DFT results

tantalum niobium tungsten oxide (Ta2NbWO8) [No. 44], (001)-plane biaxial strain: +1.6%, cell clamped out of plane by PBEsol (remark: doubtful: the cells may differ in a second way, such as a distortion that only some of them made, so their differences needn't come from the stated change) => mean distance to the nearest neighbour 2.025 Å, shortest distance from O to its first shell of neighbours 1.993 Å, longest distance from O to its first shell of neighbours 2.109 Å
SnSiO4 [No. 65], lattice parameters set to GeSiO4 values by PBEsol => mean distance to the nearest neighbour 1.754 Å, mean distance from the Sn site to its 6 nearest neighbours 1.949 Å
Pt5S7Se3 [No. 156], [1-100] axis strained by +1.6%, remaining dimensions unchanged by rev-vdW-DF2 => mean distance to the nearest neighbour 2.446 Å, shortest distance from S to its first shell of neighbours 2.420 Å, longest distance from S to its first shell of neighbours 2.443 Å
La2ScLuO6 [Pm], on the lattice of La2YLuO6 by PBE => mean distance to the nearest neighbour 2.212 Å, mean distance from the Sc site to its 7 nearest neighbours 2.562 Å
NiAl (nickel monoaluminide) [No. 123], lattice parameters set to TiAl values by PBE => mean distance to the nearest neighbour 2.825 Å, mean distance from the Ni site to its 12 nearest neighbours 2.842 Å
RhGe (rhodium germanide) [No. 221], under +6.75% shear between [110] and [001] by PBE => mean distance to the nearest neighbour 2.585 Å, shortest distance from Rh to its first shell of neighbours 2.585 Å, longest distance from Rh to its first shell of neighbours 2.755 Å
cubic perovskite cesium calcium fluoride [No. 221], (001)-plane biaxial strain: +3%, cell clamped out of plane by PBE => mean distance to the nearest neighbour 2.519 Å, shortest distance from F to its first shell of neighbours 2.292 Å, longest distance from F to its first shell of neighbours 2.360 Å
PbCdSSe [No. 160], lattice parameters set to PbHgSSe values by PBEsol => mean distance to the nearest neighbour 2.828 Å, mean distance from the Cd site to its 6 nearest neighbours 2.798 Å
alpha-quartz silica [No. 154], [0001] axis strained by +2.4%, remaining dimensions unchanged by PBEsol => mean distance to the nearest neighbour 1.621 Å, shortest distance from Si to its first shell of neighbours 1.621 Å, longest distance from Si to its first shell of neighbours 1.625 Å
hafnium niobium nitride (HfNbN2) [No. 187], lattice parameters set to HfMoN2 values by PBE => mean distance to the nearest neighbour 2.100 Å, mean distance from the Nb site to its 5 nearest neighbours 2.147 Å
yttrium scandium nitride (Y2Sc3N5) [No. 12], [100] axis strained by +3%, remaining dimensions unchanged by PBEsol => mean distance to the nearest neighbour 2.255 Å, shortest distance from Y to its first shell of neighbours 2.344 Å, longest distance from Y to its first shell of neighbours 2.434 Å
hafnium iron germanide (HfFeGe) [No. 189], (10-10)-plane biaxial strain: -3%, cell clamped out of plane by PBEsol => mean distance to the nearest neighbour 2.455 Å, shortest distance from Fe to its first shell of neighbours 2.337 Å, longest distance from Fe to its first shell of neighbours 2.932 Å